Formula  Space group  Case  Theory  Remark  Typical S–S NN distance [Å]  Typical interatomic distance from sulfur to the closest copper atom [Å]  Typical interatomic distance from sulfur to the closest aluminum atom [Å]  Typical Cu–Cu NN distance [Å]  Typical interatomic distance from copper to the closest aluminum atom [Å]  Typical Al–Al NN distance [Å]
CuAl2  I4/mcm  randomly placed S atoms on Al sites, 2.9 per 100 lattice sites, or 4% of the Al sites  DFT (PBEsol)  many defects may have changed form on relaxing  5.32  2.46  2.44  2.42  2.53  2.70